Calculated properties

DFT-r2SCAN run on MgHg4Se4Te (space group I-4m2) (remark: without LO-TO splitting) finished: highest optical phonon frequency at Γ = 275 cm-1
DFT-r2SCAN run on MgCdHgTe3 (space group Imm2) (remark: without LO-TO splitting) finished: highest optical phonon frequency at Γ = 258 cm-1
WC run on tetragonal MgYPtGe2 (space group I-4m2) (remark: without LO-TO splitting) finished: highest optical phonon frequency at Γ = 313 cm-1
PET-OMat-S (machine-learned potential) run on hexagonal Au3Pd2In (space group P-6m2) (remark: without LO-TO splitting) finished: highest optical phonon frequency at Γ = 199 cm-1
DFT (LDA) run on 4H hexagonal metallic silver (remark: without LO-TO splitting) finished: highest optical phonon frequency at Γ = 191 cm-1
DFT-HSE06 run on hexagonal copper(I) arsenide (space group P6322) (remark: without LO-TO splitting) finished: highest optical phonon frequency at Γ = 245 cm-1
DFT-r2SCAN run on rhombohedral GeSi8C (space group R3m) (remark: without LO-TO splitting) finished: highest optical phonon frequency at Γ = 737 cm-1
DFT-PBEsol run on Ba2SeH2 (space group P-3m1), at 8 GPa (remark: without LO-TO splitting) finished: highest optical phonon frequency at Γ = 857 cm-1
DFT-PBEsol run on orthorhombic HgAs2 (space group Fmmm) (remark: without LO-TO splitting) finished: highest optical phonon frequency at Γ = 209 cm-1
DFT-PBEsol run on Ga2CS (space group I-42d), on the lattice of Al2CS (remark: without LO-TO splitting) finished: highest optical phonon frequency at Γ = 721 cm-1
MACE-MPA-0 (machine-learned potential) run on tetragonal TiCr5Ga2 (space group P-4m2) (remark: without LO-TO splitting) finished: highest optical phonon frequency at Γ = 251 cm-1
DFT-PBEsol run on tetragonal LaTi2TaO8 (space group I-4m2) (remark: without LO-TO splitting) finished: highest optical phonon frequency at Γ = 858 cm-1
DFT-PBEsol run on tetragonal Hf2GaBi3 (space group P-4m2), -3% biaxial strain in the (001) plane (remark: without LO-TO splitting) finished: highest optical phonon frequency at Γ = 202 cm-1
PET-MAD-S 1.6+D3(BJ) (machine-learned potential) run on rhombohedral MgHgS2 (space group R-3m) (remark: without LO-TO splitting) finished: highest optical phonon frequency at Γ = 398 cm-1
PET-OMat-S (machine-learned potential) run on CsRb3S2 (space group P-4m2) (remark: without LO-TO splitting) finished: highest optical phonon frequency at Γ = 168 cm-1
DFT-r2SCAN run on monoclinic Cs2KCdF6 (space group C2/m) (remark: doubtful; without LO-TO splitting) finished: highest optical phonon frequency at Γ = 424 cm-1
vdW-DF2 run on monoclinic AgSbO2 (space group C2/c) (remark: without LO-TO splitting) finished: highest optical phonon frequency at Γ = 586 cm-1
DFT-r2SCAN run on orthorhombic In3PAsSb (space group Imm2) (remark: without LO-TO splitting) finished: highest optical phonon frequency at Γ = 289 cm-1
EAM (force field) run on TiAgAl (space group P63/mmc) (remark: doubtful: it relaxed to a cell whose proportions differ from the given one's by over 8%; without LO-TO splitting) finished: highest optical phonon frequency at Γ = 268 cm-1
DFT (LDA) run on tetragonal CuAgHgSnS4 (space group I-4) (remark: without LO-TO splitting) finished: highest optical phonon frequency at Γ = 334 cm-1
DFT (LDA) run on HfS3 (space group P21/m), +4.5% uniaxial strain along [010] (remark: without LO-TO splitting) finished: highest optical phonon frequency at Γ = 496 cm-1 [expt.: unstrained HfS3 (ZrSe3 type, P21/m): highest zone-centre phonon 525 cm⁻¹ (Bu mode, S-S pair stretch, infrared transmission)]
DFT-PBEsol run on rhombohedral ScInAl2N4 (space group R3m) (remark: without LO-TO splitting) finished: highest optical phonon frequency at Γ = 709 cm-1
PET-OMat-S (machine-learned potential) run on Ga2Al2AsSb3 (space group R3m) (remark: without LO-TO splitting) finished: highest optical phonon frequency at Γ = 347 cm-1
DFT-HSE06 run on PtAu5 (space group Cmmm), -2.4% biaxial strain in the (100) plane (remark: without LO-TO splitting) finished: highest optical phonon frequency at Γ = 161 cm-1
DFT-r2SCAN run on tetragonal Ta2VC2Si (space group I4mm) (remark: without LO-TO splitting) finished: highest optical phonon frequency at Γ = 704 cm-1
rev-vdW-DF2 run on trigonal Sn2GeSi9 (space group P3m1) (remark: without LO-TO splitting) finished: highest optical phonon frequency at Γ = 465 cm-1
DFT-HSE06 run on cubic TaFeCoPb (space group F-43m) (remark: without LO-TO splitting) finished: highest optical phonon frequency at Γ = 185 cm-1
PET-MAD-S 1.6+D3(BJ) (machine-learned potential) run on B2ClBr5 (space group Pm), at 4 GPa (remark: without LO-TO splitting) finished: highest optical phonon frequency at Γ = 890 cm-1
SevenNet-l3i5 (machine-learned potential) run on TiPd3Au2 (space group Cmmm) (remark: without LO-TO splitting) finished: highest optical phonon frequency at Γ = 182 cm-1
DFT-HSE06 run on IrN2 (space group P21/c), +2.4% biaxial strain in the (010) plane, other dimensions held (remark: without LO-TO splitting) finished: highest optical phonon frequency at Γ = 900 cm-1
DFT-r2SCAN run on tetragonal Ru2IrSi3 (space group P4/mmm) (remark: without LO-TO splitting) finished: highest optical phonon frequency at Γ = 431 cm-1
DFT-r2SCAN run on orthorhombic Sn7C (space group Pmm2) (remark: without LO-TO splitting) finished: highest optical phonon frequency at Γ = 498 cm-1